DFT results

[HSE06] InAl5As3P3 (P3m1, #156): mean atomic volume = 22.5 Å³/atom